Simulation summary

* amorphous InGaZnO4 (cooled at 3 K/ps), Ga atom (neighbours O at 1.79, 1.84 and 1.84 Å; nearest metal Ga at 3.01 Å; 2.02 Å from the defect) with the most spin in its sphere at an O vacancy holding one H (charge 0; as H on metal; the missing O was bonded to 1 In, 1 Ga and 2 Zn; nearest metals Ga at 2.0 Å, In at 2.1 Å, Zn at 2.1 Å, Ga at 2.9 Å and Zn at 3.3 Å): HSE06 on r2SCAN geometries (remark: a learned potential made the glass; this form is never the stable one in HSE06) atomic s spin population ρs in the PAW sphere 0.064 electrons, α minus β p-electron population in the atom's PAW sphere 0.090 electrons, atomic d spin population ρd within the PAW radius 0.012 electrons